* Sr2RhO2S2 [Imm2]: MACE-MPA-0 (machine-learned potential) (remark: doubtful: it relaxed to a cell whose proportions differ from the given one's by over 8%) lowest Γ-point phonon frequency excluding acoustic modes (imaginary reported as negative) -60.88 cm⁻¹
* P (phosphorus), nanosheet, +1.6% uniaxial strain along a shortest lattice vector: PET-OMat-S (machine-learned potential) lowest Γ-point phonon frequency excluding acoustic modes (imaginary reported as negative) 126.6 cm⁻¹
* alpha-tin monoxide, +2% biaxial strain in the (001) plane: rVV10 lowest Γ-point phonon frequency excluding acoustic modes (imaginary reported as negative) 103.1 cm⁻¹
* fluorite-type cobalt disilicide [Fm-3m], +3% uniaxial strain along [110], other dimensions held: MACE-MPA-0 (machine-learned potential) lowest Γ-point phonon frequency excluding acoustic modes (imaginary reported as negative) 282.0 cm⁻¹
* TaZrTi2Si4 [Pmmm]: PET-MAD-S 1.6 (machine-learned potential) lowest Γ-point phonon frequency excluding acoustic modes (imaginary reported as negative) -112.1 cm⁻¹
* K2PtCl6-type rubidium hexachlorotitanate: r²SCAN lowest Γ-point phonon frequency excluding acoustic modes (imaginary reported as negative) 42.22 cm⁻¹
* LuCu2Li [Fm-3m], on the lattice of LuCu2In: GGA-PBEsol lowest Γ-point phonon frequency excluding acoustic modes (imaginary reported as negative) 84.08 cm⁻¹
* GeTe (germanium telluride), nanosheet, +0.5% biaxial strain in its plane: SevenNet-0 (machine-learned potential) lowest Γ-point phonon frequency excluding acoustic modes (imaginary reported as negative) 55.17 cm⁻¹